Task: estimate the rev-vdW-DF2 result for the band of the C-H stretch of CH bonded to two C and Hf (10 modes per cell) at the reacting site before the step O-Hf(C5H5)2Cl* + H2O → O-Hf(C5H5)2(OH)* + HCl (earlier: HfCp2Cl2 binds at O-H and loses Cl as HCl) on OH-terminated α-cristobalite SiO₂(101) with 4.9 single Si-OH groups per nm² (cell area 1.6 nm²) (remark: not checked against measurements).
Answer: absolute IR intensity A per cell (E-field perpendicular to the surface) 17 km/mol